Computed values

Task: estimate the r2SCAN result for Heusler FeCo2Ge.
Answer: cell volume per atom 11.6 A^3/atom

Task: estimate the r2SCAN result for Hf2 Ni1 Pt1 Si2 [R3m].
Answer: enthalpy of formation -0.97 eV/atom

Q: What does r²SCAN+D3(BJ) give for Al3InS4F4 [P3m1]?
A: The enthalpy of formation is -2.06 eV/atom.

Task: estimate the PBEsol result for Co1 Fe1 Mn1 Ni1 [R3m] (+4.5% biaxial strain parallel to (0001)).
Answer: magnetic moment per atom 0.96 Bohr magnetons per atom
In experiments on unstrained Co1 Fe1 Mn1 Ni1 (fcc, Fm-3m), the saturation moment per atom is 0.19 μB (as-cast, not at 0 K).

Task: estimate the PBEsol result for chalcopyrite MgSiP2 [I-42d] (-0.5% uniaxial strain along [100]).
Answer: effective mass of electrons 0.34 m0

Task: estimate the HSE06 result for yttrium pentaphosphide [P21/m] (under uniaxial strain of +3% in the [100] direction, other dimensions fixed).
Answer: calculated smallest direct gap 1.381 eV, strain energy per atom 6.280 meV/atom and longitudinal stress in uniaxial tension (+) or compression (−) 3.242 GPa

Q: What does BEEF-vdW give for Zr2MoSi2 [P4/mbm] (+5.4% shear strain between [110] and [001])?
A: The average DOS within approximately ±0.2 eV of the Fermi level is 0.378 states/eV per atom, the strain energy per atom is 21.18 meV/atom and the shearing stress is 7.262 GPa.

Task: estimate the r²SCAN+SOC result for In7 Pb5 [Pmm2] (+1.5% biaxial strain parallel to (001)).
Answer: average DOS within approximately ±0.4 eV of the Fermi level 0.461 states/eV per atom and average in-plane stress (σ_xx + σ_yy)/2 (tensile > 0) 0.562 GPa

Q: What does PBEsol give for Ca1 Hg1 Sn1 [P63/mmc]?
A: The cell volume per atom is 25.8 A^3/atom.

Task: estimate the PBEsol result for Ag1 Au1 Ga2 Se4 [Ama2].
Answer: average DOS within approximately ±0.4 eV of the Fermi level 0.203 states/eV per atom and energy difference ΔE with respect to the I-4 ordered configuration 55.70 meV/atom

Q: What does vdW-DF give for Ga2 N3 P3 Sb4 [P3m1]?
A: The cell volume per atom is 23.4 A^3/atom.

Task: estimate the PBEsol result for Cr3 Fe1 [Cmcm] (-0.8% biaxial strain parallel to (001)) (remark: doubtful: the cells may be in different spin or electronic states, so their differences needn't come from the stated change).
Answer: average DOS within approximately ±0.2 eV of the Fermi level 1.153 states/eV per atom